PBEsol on HSE06 geometries predicts that a complex of a Fe substitutional on Ga and a Ge substitutional on Ga in beta-gallium oxide (charge 0, spin 2, on the Ga site with 4 O at a mean 1.84 Å and the Ga site with 6 O at a mean 2.00 Å, about C1 symmetry, nucleus: Ga with 4 O at 1.81 to 1.86 Å, 3.36 Å from the atom with the most spin) has an e²qQ/h for ⁶⁹Ga of 17.6 MHz and a Voronoi atomic spin population ρ of 0.007 electrons.
DFT-HSE06 predicts that a complex of a B substitutional on Ga and an In substitutional on Ga in wurtzite gallium nitride (charge +1, spin 1/2, about C1 symmetry, nucleus: Ga with 4 N at 1.93 to 1.95 Å, 1.93 Å from the atom with the most spin, the higher in isotropic coupling's size of 2 such) has an e²qQ/h for ⁶⁹Ga of 13.2 MHz, an asymmetry of the EFG tensor of 0.04, a Voronoi atomic spin population ρ of -0.005 electrons, a net s-electron spin within the atom's projector augmented-wave sphere of -0.006 electrons, a net p-electron spin within the atom's projector augmented-wave sphere of -0.011 electrons and an integrated d spin density inside the atomic PAW sphere of 0.009 electrons.